Calculated properties

PET-OMAD-S+D3(BJ) (machine-learned potential) gives InSbSe2Te (R3m, rhombohedral) a shear modulus (Hill average) of 17.05 GPa, a Young's modulus (Hill average) of 46.00 GPa, an elastic constant C11 of 79.81 GPa, an elastic constant C12 of 38.47 GPa, an elastic constant C13 of 41.08 GPa and an elastic constant C33 of 59.75 GPa.
DFT (PBEsol) predicts that molybdenum iron boride (Mo2FeB2) (P4/mbm, tetragonal) (+2% uniaxial strain along [100], other dimensions held) has a density of states within about 0.2 eV of the Fermi level of 0.548 states/eV per atom, a spin polarisation near the Fermi level of -29.87 %, a largest spin moment on one atom of 1.657 μB, an energy relative to the unstrained cell of 5.695 meV/atom and a uniaxial stress, positive in tension of 8.880 GPa.
DFT (PBEsol) gives ScInAlN3 (I4mm) (+1% uniaxial strain along [110]) a mean transverse strain of -0.273 %.
PET-MAD-S 1.6+D3(BJ) (machine-learned potential) predicts that ordered InP0.8As0.2 (I-4m2, tetragonal) (-1.5% biaxial strain in the (001) plane) has a volume of 26 Å³/atom.
BLYP+U gives Ca2O6SnTi (P4/mmm, tetragonal) (remark: doubtful) a hole mass (harmonic mean over directions) of 1.232 m_e.
DFT (PBEsol) predicts that Ga2LaMn (P4/mmm, tetragonal) (+1.2% biaxial strain in the (001) plane) has a density of states within about 0.2 eV of the Fermi level of 0.817 states/eV per atom, a spin polarisation near the Fermi level of -31.49 %, a largest spin moment on one atom of 3.126 μB, an energy relative to the unstrained cell of 1.738 meV/atom and a mean in-plane stress, positive in tension of 1.381 GPa.
PBE0@PBE gives a sheet of InGaSe2 (remark: doubtful) an electron affinity of 3.6 eV.
DFT (PBEsol) gives β-sodium disulfide (remark: doubtful) a hole mass (harmonic mean over directions) of 0.887 m_e.
DFT (PBEsol) predicts that LaSi2 (P6/mmm) (on the lattice of LaGa2) (remark: doubtful) has a lowest optical phonon at the zone centre (negative if imaginary) of 92.51 cm⁻¹.
GFN1-xTB (tight binding) gives Co3PdSi4 (R3, rhombohedral) (remark: without LO-TO splitting) a highest zone-center phonon of 380 cm-1.
DFT (PBE) predicts that TiV2Co6Ni3 (R-3m) has a volume of 11 Å³/atom.
DFT (PBEsol) gives CdO6Rb2SSe (R-3m, rhombohedral) a volume of 16 Å³/atom.